Simulation summary

Q: What does r2SCAN meta-GGA give for the (001) face of Sr2FeO3 [Immm] (12.4 Å slab)?
A: The mean distance to the nearest neighbour is 2.171 Å, the distance between the film's outermost nuclei is 10.41 Å and the shortest distance between two atoms is 1.960 Å.